Calculated properties

Crystal  Space group  Case  Method  Remark  Result  experiment
Pb$_{8}$Se$_{3}$Te$_{5}$  #10  Sb on the Te site (Sb$_{\mathrm{Te}}$) (site 1 of 3), 1-in-10 replacement  PBEsol  doubtful  substitution energy 1.25 eV  -
In$_{2}$SnS  #122  (1 1 0)-oriented surface, 4.4 Å slab  PET-OMat-S (machine-learned potential)  -  surface energy 0.23 J/m2  -
GaAlNP  #8  Te on the P site (Te$_{\mathrm{P}}$) (site 2 of 3), 1-in-9 replacement  PBEsol  -  calculated gap between filled and empty levels 0.000 eV  -
LaMnRuP$_{2}$  #119  (1 0 0)-oriented surface, 8.0 Å slab  PBEsol  -  mean distance to the nearest neighbour 2.383 Å; distance between the film's outermost nuclei 6.419 Å; shortest distance between two atoms 2.212 Å  -
LaRu$_{2}$NiGa$_{4}$  #166  -  r2SCAN  -  volume 16.9 Å³/atom  -
LiInMn$_{4}$Rh$_{6}$  #139  -  v2-sregTM  -  net moment 1.32 μB/atom  -
Hf$_{2}$InN  #160  (11-20)-oriented surface, 4.8 Å slab  r2SCAN  -  work function 3.68 eV  -
Ba2BiTaO6  R-3  Nb substituting for Bi, 1 in 4  HSE06  doubtful: two programs disagree under PBEsol  largest spin moment on one atom 1.154 μB  -
stannite-type Cu$_{2}$CdSnS$_{4}$  -  -  HSE06  doubtful  calculated widest gap near the Fermi level 1.104 eV  optical gap 1.37 eV
tetragonal YC2  I4/mmm  Si substituting for C, 1 in 16  r2SCAN  -  substitution energy 1.99 eV  -
CeAl$_{2}$Ge$_{2}$  #164  (11-20)-oriented surface, 8.5 Å slab  r2SCAN  doubtful  spin polarisation near the Fermi level 36.54 %  -
SiSn  #53  -  r²SCAN+rVV10  -  energy of formation 0.13 eV/atom  -
Ta$_{3}$Si$_{5}$C$_{8}$  #156  Ge on the C site (Ge$_{\mathrm{C}}$) (site 3 of 8), with 12.5% germanium  r2SCAN  -  density of states within about 0.4 eV of the Fermi level 0.296 states/eV per atom  -
W$_{5}$S$_{7}$Se$_{3}$  #8  isolated sheet, 1L  TM  doubtful  electron affinity 3.67 eV  -
YNi$_{4}$Cu$_{8}$  #12  neutral Cu vacancy defect (v$_{\mathrm{Cu}}$) (10-fold site), 26 atoms per supercell  r2SCAN  -  mean outward shift of the defect site's first shell of neighbours -0.012 Å; largest shift of a host atom 0.081 Å  -
SrAuBi  #186  (11-20)-oriented surface, 4.8 Å slab  HSEsol+SOC  -  calculated smallest direct gap 0.810 eV  -
Sr$_{5}$InGe$_{2}$  #69  Al on the In site (Al$_{\mathrm{In}}$), 1-in-4 replacement  HSE06  -  density of states within about 0.4 eV of the Fermi level 0.600 states/eV per atom  -
Co$_{3}$AgPd$_{2}$Sb$_{6}$  #148  -  r2SCAN  -  density 8.987 g/cm³; mean distance to the nearest neighbour 2.596 Å; lattice constant a 6.941 Å; lattice constant c 16.32 Å; mean distance from Pd to its 8 nearest neighbours 2.771 Å; mean distance from Ag to its 8 nearest neighbours 2.808 Å  -
Nb4SiC2  Cmcm  neutral Nb vacancy (4-fold site), 42-atom cell  r2SCAN  -  density of states within about 0.4 eV of the Fermi level 0.377 states/eV per atom  -
MgCdSe$_{2}$  #166  (11-20)-oriented surface, 3.9 Å slab  PBEsol  -  calculated band gap 1.24 eV  -
BaCa$_{2}$P$_{2}$  #164  (10-11)-oriented surface, 7.2 Å slab  HSE06  -  ionization energy 3.73 eV  -
TiVO$_{4}$  #11  (0 1 0)-oriented surface, 5.5 Å slab  TASK  -  largest spin moment on one atom 1.132 μB  -
Ti$_{2}$CuSn  #123  -  PBEsol  -  density of states within about 0.4 eV of the Fermi level 1.010 states/eV per atom  -
HfNb$_{3}$WC$_{5}$  #160  vanadium on the Hf site, 1-in-4 replacement  PBEsol  doubtful: the cells may differ in a second way, such as a distortion that only some of them made, so their differences needn't come from the stated change  substitution energy 1.59 eV  -